an O vacancy with added H near the interface of Al2O3 on As-terminated In0.5Ga0.5As(001), 1.0 Å into the amorphous Al2O3 from interface 1, the upper As-terminated (001) face of In0.5Ga0.5As against Al2O3
functional: HISS
remark: one site in one model; the same calculation in HSE06 missed its lab check
thermodynamic charge transition level ε(+1/-1) referenced to the In₀.₅Ga₀.₅As valence band maximum: 0.63 eV